[r²SCAN+U shifted to the HSE06 gap] CaCo3(P2O7)2 (space group P21/c, No. 14): refractive index n (λ → ∞) = 1.70, optical permittivity ε_opt = 2.89, optical constant n at 589 nm = 1.72, long-wavelength birefringence = 0.018, birefringence at a wavelength of 589 nm = 0.019, Abbe number = 63
[r²SCAN+U+rVV10 shifted to the HSE06 gap] MnH2Cl2 (space group C2/m, No. 12): refractive index n (λ → ∞) = 1.65, optical permittivity ε_opt = 2.74, optical constant n at 589 nm = 1.68, long-wavelength birefringence = 0.062, birefringence at a wavelength of 589 nm = 0.066, Abbe number = 43
[r²SCAN+rVV10 shifted to the HSE06 gap] Ba2BiTaS6 (space group C2/m, No. 12): refractive index n (λ → ∞) = 3.16, optical permittivity ε_opt = 10.0, optical constant n at 589 nm = 4.29, long-wavelength birefringence = 0.089, birefringence at a wavelength of 589 nm = 0.716, direct optical absorption onset E_onset at 1 μm⁻¹ = 1.69 eV
[r²SCAN+rVV10 shifted to the HSE06 gap] C6H12CaN4O9S2 (space group P-1, No. 2): refractive index n (λ → ∞) = 1.66, optical permittivity ε_opt = 2.76, optical constant n at 589 nm = 1.68, long-wavelength birefringence = 0.174, birefringence at a wavelength of 589 nm = 0.189, Abbe number = 46
[r²SCAN shifted to the HSE06 gap] YScO2S (space group P21/m, No. 11): refractive index n (λ → ∞) = 2.15, optical permittivity ε_opt = 4.63, optical constant n at 589 nm = 2.22, long-wavelength birefringence = 0.116, birefringence at a wavelength of 589 nm = 0.135, Abbe number = 23
[r²SCAN shifted to the HSE06 gap] Cs2Bi(CO3)2 (space group C2/m, No. 12): refractive index n (λ → ∞) = 1.77, optical permittivity ε_opt = 3.13, optical constant n at 589 nm = 2.14, long-wavelength birefringence = 0.210, birefringence at a wavelength of 589 nm = 1.048, direct optical absorption onset E_onset at 1 μm⁻¹ = 2.14 eV
[r²SCAN+rVV10 shifted to the HSE06 gap] Ca6P2NBr3 (space group C2/m, No. 12): refractive index n (λ → ∞) = 2.25, optical permittivity ε_opt = 5.04, optical constant n at 589 nm = 2.41, long-wavelength birefringence = 0.034, birefringence at a wavelength of 589 nm = 0.077, direct optical absorption onset E_onset at 1 μm⁻¹ = 2.87 eV
[r²SCAN+rVV10 shifted to the HSE06 gap] CsCeCdS3 (space group Cmcm, No. 63): refractive index n (λ → ∞) = 2.00, optical permittivity ε_opt = 4.00, optical constant n at 589 nm = 2.05, long-wavelength birefringence = 0.086, birefringence at a wavelength of 589 nm = 0.096, Abbe number = 30
[r²SCAN shifted to the HSE06 gap] Ba4ZrO6 (space group R-3c, No. 167): refractive index n (λ → ∞) = 1.97, optical permittivity ε_opt = 3.88, optical constant n at 589 nm = 2.01, long-wavelength birefringence = 0.033, birefringence at a wavelength of 589 nm = 0.036, Abbe number = 33
[r²SCAN+rVV10 shifted to the HSE06 gap] C17H18N2O (space group P21): refractive index n (λ → ∞) = 1.74, optical permittivity ε_opt = 3.02, optical constant n at 589 nm = 1.77, long-wavelength birefringence = 0.145, birefringence at a wavelength of 589 nm = 0.161, Abbe number = 30
[r²SCAN shifted to the HSE06 gap + SOC] K3Y2BiO6 (space group C2/m, No. 12): refractive index n (λ → ∞) = 2.00, optical permittivity ε_opt = 3.99, optical constant n at 589 nm = 2.07, long-wavelength birefringence = 0.122, birefringence at a wavelength of 589 nm = 0.131, Abbe number = 19
[r²SCAN+U shifted to the HSE06 gap] CdNiRhF6 (space group P-31c, No. 163): refractive index n (λ → ∞) = 1.62, optical permittivity ε_opt = 2.63, optical constant n at 589 nm = 1.64, long-wavelength birefringence = 0.047, birefringence at a wavelength of 589 nm = 0.047, Abbe number = 29
[r²SCAN+rVV10 shifted to the HSE06 gap] ordered RbI0.25Br0.75 (space group I4/mmm, No. 139): refractive index n (λ → ∞) = 1.63, optical permittivity ε_opt = 2.65, optical constant n at 589 nm = 1.65, long-wavelength birefringence = 0.000, birefringence at a wavelength of 589 nm = 0.000, Abbe number = 34
[r²SCAN shifted to the HSE06 gap] DyMoO4F (space group P21/c, No. 14): refractive index n (λ → ∞) = 1.96, optical permittivity ε_opt = 3.82, optical constant n at 589 nm = 2.00, long-wavelength birefringence = 0.066, birefringence at a wavelength of 589 nm = 0.073, Abbe number = 32
[r²SCAN shifted to the HSE06 gap] Al5As3Se3 (space group Pmm2, No. 25): refractive index n (λ → ∞) = 2.57, optical permittivity ε_opt = 6.61, optical constant n at 589 nm = 2.74, long-wavelength birefringence = 0.021, birefringence at a wavelength of 589 nm = 0.020, direct optical absorption onset E_onset at 1 μm⁻¹ = 3.13 eV
[r²SCAN shifted to the HSE06 gap] Li2AcPuO6 (space group R-3): refractive index n (λ → ∞) = 2.12, optical permittivity ε_opt = 4.50, optical constant n at 589 nm = 2.22, long-wavelength birefringence = 0.015, birefringence at a wavelength of 589 nm = 0.011, Abbe number = 13
[r²SCAN+rVV10 shifted to the HSE06 gap] CsRbSb2Se4 (space group C2, No. 5): refractive index n (λ → ∞) = 2.44, optical permittivity ε_opt = 5.94, optical constant n at 589 nm = 2.78, long-wavelength birefringence = 0.710, birefringence at a wavelength of 589 nm = 1.119, direct optical absorption onset E_onset at 1 μm⁻¹ = 2.26 eV
[r²SCAN shifted to the HSE06 gap] Y6RhO12 (space group R-3, No. 148): refractive index n (λ → ∞) = 2.56, optical permittivity ε_opt = 6.55, optical constant n at 589 nm = 2.68, long-wavelength birefringence = 0.021, birefringence at a wavelength of 589 nm = 0.797, direct optical absorption onset E_onset at 1 μm⁻¹ = 1.44 eV
[r²SCAN shifted to the HSE06 gap] Mg2CdO3 (space group P-3m1, No. 164): refractive index n (λ → ∞) = 1.89, optical permittivity ε_opt = 3.58, optical constant n at 589 nm = 1.93, long-wavelength birefringence = 0.065, birefringence at a wavelength of 589 nm = 0.075, Abbe number = 29
[r²SCAN shifted to the HSE06 gap] Sr3CdPdO6 (space group R-3c, No. 167): refractive index n (λ → ∞) = 2.13, optical permittivity ε_opt = 4.54, optical constant n at 589 nm = 2.21, long-wavelength birefringence = 0.085, birefringence at a wavelength of 589 nm = 0.096, Abbe number = 18
[r²SCAN+rVV10 shifted to the HSE06 gap] C12H8CuN4O2 (space group P21): refractive index n (λ → ∞) = 1.79, optical permittivity ε_opt = 3.21, optical constant n at 589 nm = 1.84, long-wavelength birefringence = 0.272, birefringence at a wavelength of 589 nm = 0.300, Abbe number = 22
[r²SCAN+rVV10 shifted to the HSE06 gap] CaWO4·2H2O (space group C2/c, No. 15): refractive index n (λ → ∞) = 1.70, optical permittivity ε_opt = 2.90, optical constant n at 589 nm = 1.72, long-wavelength birefringence = 0.017, birefringence at a wavelength of 589 nm = 0.019, Abbe number = 47
[r²SCAN+U+rVV10 shifted to the HSE06 gap] RbTl2VCl6 (space group R-3): refractive index n (λ → ∞) = 1.85, optical permittivity ε_opt = 3.41, optical constant n at 589 nm = 1.89, long-wavelength birefringence = 0.014, birefringence at a wavelength of 589 nm = 0.022, Abbe number = 24
[r²SCAN+rVV10 shifted to the HSE06 gap] ordered Sr0.25Ca0.75Se (space group P4/mmm, No. 123): refractive index n (λ → ∞) = 2.23, optical permittivity ε_opt = 4.97, optical constant n at 589 nm = 2.34, long-wavelength birefringence = 0.002, birefringence at a wavelength of 589 nm = 0.003, Abbe number = 15
[r²SCAN+rVV10 shifted to the HSE06 gap] C6H10NNaO9S (space group P-1): refractive index n (λ → ∞) = 1.74, optical permittivity ε_opt = 3.02, optical constant n at 589 nm = 1.80, long-wavelength birefringence = 0.344, birefringence at a wavelength of 589 nm = 0.423, Abbe number = 14
[r²SCAN+rVV10 shifted to the HSE06 gap] C4H10Cl2S2Zn (space group P21/c, No. 14): refractive index n (λ → ∞) = 1.72, optical permittivity ε_opt = 2.96, optical constant n at 589 nm = 1.74, long-wavelength birefringence = 0.064, birefringence at a wavelength of 589 nm = 0.067, Abbe number = 44
[r²SCAN+U+rVV10 shifted to the HSE06 gap] FePoBr6 (space group P-1, No. 2): refractive index n (λ → ∞) = 2.28, optical permittivity ε_opt = 5.22, optical constant n at 589 nm = 2.47, long-wavelength birefringence = 0.164, birefringence at a wavelength of 589 nm = 0.180, Abbe number = 8.1
[r²SCAN shifted to the HSE06 gap] Y2Ti4O11 (space group C2/c, No. 15): refractive index n (λ → ∞) = 2.14, optical permittivity ε_opt = 4.59, optical constant n at 589 nm = 2.20, long-wavelength birefringence = 0.071, birefringence at a wavelength of 589 nm = 0.080, Abbe number = 28
[r²SCAN+rVV10 shifted to the HSE06 gap] K2PS5 (space group P-1, No. 2): refractive index n (λ → ∞) = 2.07, optical permittivity ε_opt = 4.28, optical constant n at 589 nm = 2.16, long-wavelength birefringence = 0.249, birefringence at a wavelength of 589 nm = 0.298, Abbe number = 15
[r²SCAN shifted to the HSE06 gap] Mg2TaN3 (space group C2/m, No. 12): refractive index n (λ → ∞) = 2.65, optical permittivity ε_opt = 7.01, optical constant n at 589 nm = 2.83, long-wavelength birefringence = 0.180, birefringence at a wavelength of 589 nm = 0.218, direct optical absorption onset E_onset at 1 μm⁻¹ = 3.23 eV
[r²SCAN+rVV10 shifted to the HSE06 gap] C13H20O7 (space group P21, No. 4): refractive index n (λ → ∞) = 1.58, optical permittivity ε_opt = 2.50, optical constant n at 589 nm = 1.59, long-wavelength birefringence = 0.100, birefringence at a wavelength of 589 nm = 0.108, Abbe number = 64
[r²SCAN+U shifted to the HSE06 gap] Na2UO2(BO3) (space group Cmcm, No. 63): refractive index n (λ → ∞) = 1.75, optical permittivity ε_opt = 3.06, optical constant n at 589 nm = 1.77, long-wavelength birefringence = 0.123, birefringence at a wavelength of 589 nm = 0.124, Abbe number = 46